Simulation summary

According to r²SCAN on r²SCAN+rVV10 geometries, an N atom (bonded to 2 C and Hf; N-C 1.44 to 1.46 Å, N-Hf 2.03 Å) of intact adsorbed HfCp(NMe2)3 on amorphous SiO2 with 4.1 F per nm² (coverage 0.69 per nm²) (remark: one small patch, and a learned potential made the glass; the surface is metastable, as it has a lower form) has a Bader charge on N in the ground state of -1.28 e, a Bader charge of N with the core hole (hole charge included) of -1.19 e and a core-hole-induced increase in the adsorbate's Bader electron count (overestimates CT) of 0.08.

According to r²SCAN on r²SCAN+rVV10 geometries, a surface N atom (bonded to 2 Si, and to Zn of the adsorbate; level with the adsorbate-free surface's top heavy atom; one of 2 alike) beside reacted ZnEt2 (split into C2H5Zn (on N) and C2H5 (on Si)) on beta-Si$_{3}$N$_{4}$ (10-10) (clean surface) (0.76 nm⁻² coverage) (remark: other products may be lower) has a Bader charge on N in the ground state of -2.16 e, a Bader charge of N with the core hole (hole charge included) of -1.63 e and a max–min spread in initial-state N 1s chemical shifts among like atoms of 0.13 eV.